Simulation summary

1. NiBi₂PtO₆ [R3, rhombohedral], Va_{O}⁰ (3-fold site), calculated in a cell of 30 atoms: DFT-HSE06 calculated width of the largest electronic gap close to E_F 1.973 eV, calculated energy gap between occupied and unoccupied states 1.973 eV, net spin magnetic moment per cell 6 μB, maximum spin magnetic moment on a single atom 1.731 μB
2. CaSi2O5 [P-1], B substituting for Si (site 2 of 5), 1 in 8: DFT-HSE06 calculated width of the largest electronic gap close to E_F 3.712 eV, calculated energy gap between occupied and unoccupied states 2.970 eV, net spin magnetic moment per cell 1 μB, maximum spin magnetic moment on a single atom 0.675 μB
3. BaWO4 [P21/m], Se substituting for O (site 2 of 3), 1 in 16: DD-r²SCANH calculated width of the largest electronic gap close to E_F 3.932 eV, calculated energy gap between occupied and unoccupied states 3.932 eV
4. Ag2SbAlTe4 [I-4]: revPBE0 calculated width of the largest electronic gap close to E_F 1.916 eV, calculated energy gap between occupied and unoccupied states 1.916 eV
5. CdZn₆S₇ [R3m, rhombohedral]: SG4 calculated width of the largest electronic gap close to E_F 1.601 eV, calculated energy gap between occupied and unoccupied states 1.601 eV
6. Ga₂AlPAs₂ [P3m1, trigonal], Be_{Al} (next to 1 As and 3 P), 1 of 8 replaced: DFT-HSE06 calculated width of the largest electronic gap close to E_F 1.841 eV, calculated energy gap between occupied and unoccupied states 0.000 eV
7. Ag₂CdGeSe₂Te₂ [C2, monoclinic], Cu_{Ag}, 1 of 8 replaced: DFT-HSE06 calculated width of the largest electronic gap close to E_F 0.745 eV, calculated energy gap between occupied and unoccupied states 0.745 eV
8. Na4Au2AsSb [Amm2]: DFT-PBEsol calculated width of the largest electronic gap close to E_F 0.234 eV, calculated energy gap between occupied and unoccupied states 0.234 eV